Computed values

At the GFN1-xTB (tight binding) level, SnGeSi6 (Cm, No. 8) (under biaxial strain of +1.6% in the (010) plane, other dimensions fixed) shows an energy relative to the unstrained cell of 6.663 meV/atom and a mean in-plane stress, positive in tension of 2.742 GPa.
According to DFT (PBE), AgCuAl2 (P-6m2, No. 187) (under biaxial strain of -1.5% in the (0001) plane, other dimensions fixed) (remark: doubtful) has an energy relative to the unstrained cell of 5.296 meV/atom.
According to MACE-MPA-0 (machine-learned potential), Hf3TiO8 (P2/m, No. 10) (under biaxial strain of +1% in the (100) plane, other dimensions fixed) has an energy relative to the unstrained cell of 3.680 meV/atom and a mean in-plane stress, positive in tension of 4.736 GPa.
At the MACE-MPA-0 (machine-learned potential) level, Mg2TiGeO6 (R3, No. 146) (under biaxial strain of +1% in the (0001) plane, other dimensions fixed) shows an energy relative to the unstrained cell of 2.818 meV/atom and a mean in-plane stress, positive in tension of 4.272 GPa.
At the PBE+U level, hafnium titanate (I-4m2, No. 119) ((001) biaxial strain, ε = -1%) shows an energy relative to the unstrained cell of 2.283 meV/atom and a mean in-plane stress, positive in tension of -2.763 GPa.
According to DFT (PBEsol), niobium arsenide (I41md, No. 109) ((001) biaxial strain, ε = +1.2%) has an energy relative to the unstrained cell of 4.856 meV/atom and a mean in-plane stress, positive in tension of 3.910 GPa.
At the MACE-MPA-0 (machine-learned potential) level, In2AsSb (R3m, No. 160) (uniaxial [1-100] strain of +2%) shows an energy relative to the unstrained cell of 2.047 meV/atom and a uniaxial stress, positive in tension of 1.002 GPa.
At the PBE+D3(BJ) level, W2SSe3 (P2/m, No. 10) ((001) biaxial strain, ε = +1%) shows an energy relative to the unstrained cell of 2.805 meV/atom and a mean in-plane stress, positive in tension of 2.384 GPa.
At the GFN1-xTB (tight binding) level, Ge7Si (Pmm2, No. 25) ((100) biaxial strain, ε = +1.5%) shows an energy relative to the unstrained cell of 4.183 meV/atom and a mean in-plane stress, positive in tension of 1.820 GPa.
According to r2SCAN meta-GGA, Sc3GaN4 (P4/mmm, No. 123) (+3.6% shear, axes [100] and [001]) has an energy relative to the unstrained cell of 7.587 meV/atom and a shear stress of 6.158 GPa.
According to DFT (PBE), In5Al3N4P4 (P3m1, No. 156) ((0001) biaxial strain, ε = +3%) has an energy relative to the unstrained cell of 15.71 meV/atom and a mean in-plane stress, positive in tension of 4.313 GPa.
According to SevenNet-0 (machine-learned potential), T-lanthanum cuprate (I4/mmm, No. 139) ((001) biaxial strain, ε = +3%) has an energy relative to the unstrained cell of 15.89 meV/atom and a mean in-plane stress, positive in tension of 5.665 GPa.